[DD-RSH-CAM] 2H-WS2 in #194, Ta interstitial: distance from the Ta atom to its nearest neighbour, S (charge +2) = 2.49 Å, distance from the Ta atom to its nearest neighbour, S (charge 0) = 2.30 Å, distance from the Ta atom to its nearest neighbour, S (charge -1) = 2.29 Å
[HSE06 hybrid DFT] zinc-blende CdS in F-43m, Ta on Cd's site: distance from the Ta atom to its nearest neighbour, S (charge +3) = 2.27 Å, displacement of the Ta atom from the lattice site (charge +3) = 0.03 Å, distance from the Ta atom to its nearest neighbour, S (charge +2) = 2.36 Å, displacement of the Ta atom from the lattice site (charge +2) = 0.03 Å
[HSE06 hybrid DFT] Ta-doped Janus 2H-MoSSe monolayer, Ta on the Mo sublattice, free-standing (remark: such sites, shapes and spins missed their lab check): distance from the Ta atom to its nearest neighbour, S (charge +1) = 2.42 Å, Bader charge of the Ta atom (charge +1) = 1.82 e, net spin moment (charge 0) = 1 μB, distance from the Ta atom to its nearest neighbour, S (charge 0) = 2.40 Å, Bader charge of the Ta atom (charge 0) = 1.80 e, net spin moment (charge -1) = 0.0 μB